Simulation summary

Crystal  Space group  Case  Theory  Remark  Isotropic hyperfine parameter a for ²⁷Al [MHz]  ²⁷Al dipolar hyperfine coupling b (A_∥ = a_iso + 2b) [MHz]
wurtzite AlN  No. 186  Li_Al-H_i pair, charge +1, spin 1, about Cs symmetry, nucleus: Al with 4 N at 1.87 to 1.90 Å, 1.9 Å from the atom with the most spin, mean of 4 alike  PBEsol on HSE06 geometries  the ground state is unsure; the isotropic part lacks core polarization  -10.6  0.45
corundum (Al2O3)  -  C_O-C_O pair, charge 0, spin 1, about C1 symmetry, nucleus: Al with 5 O at 1.86 to 2.02 Å and 1 C at 2.05 Å, 2.95 Å from the atom with the most spin  PBEsol on HSE06 geometries  the isotropic part lacks core polarization  95.9  6.09
4H-SiC  -  Al replacing Si paired with vanadium replacing Si, 4H polytype, charge -1, spin 1/2, on the hexagonal site of Si and the quasi-cubic site of Si, about Cs symmetry, nucleus: Al with 4 C at 1.97 to 2.00 Å, part of the defect, 3.09 Å from the atom with the most spin  PBEsol on HSE06 geometries  the isotropic part lacks core polarization  -1.51  -0.68
rutile GeO2  P42/mnm  Al on Ge's site next to Al on Ge's site, charge 0, spin 1, about Cs symmetry, nucleus: Al with 6 O at 1.82 to 1.98 Å, part of the defect, 1.98 Å from the atom with the most spin  DD-PBE0 on HSE06 geometries  the isotropic part lacks core polarization  -14.3  -0.49
monoclinic HfO2  -  Al_Hf-W_Hf pair, charge 0, spin 1/2, about C1 symmetry, nucleus: Al with 6 O at 1.85 to 2.18 Å, part of the defect, 3.8 Å from the atom with the most spin  PBEsol on HSE06 geometries  the isotropic part lacks core polarization  2.29  0.47